Calculated properties

WC predicts that Cs<sub>2</sub>SnI<sub>6</sub> (cesium tin(IV) iodide) (space group Fm-3m) has a lowest optical phonon at the zone centre (negative if imaginary) of 12.61 cm⁻¹.
PBEsol gives GaIn<sub>2</sub>Sb<sub>2</sub>As (space group Imm2) a formation energy of -0.1 eV/atom.
r2SCAN predicts that a 2D sheet of Ga<sub>6</sub>TeSe<sub>2</sub>S<sub>3</sub> (+1.6% uniaxial strain along the shortest lattice vector) has a mean distance to the nearest neighbour of 2.423 Å, a height between the outermost atoms of 4.826 Å, a shortest distance from Se to its first shell of neighbours of 2.437 Å, a longest distance from Se to its first shell of neighbours of 2.449 Å and a transverse strain in the plane of -0.379 %.
r2SCAN predicts that orthorhombic KCdNiF₆ (space group Imma) has a magnetic moment of 0.0 μB/atom.